Simulation summary

GFN1-xTB (tight binding) gives Ga1 In1 N2 [P3m1, trigonal] (uniaxial strain ∥ [112̄0]: -0.5%) a volume of 14.9 Å³ per atom.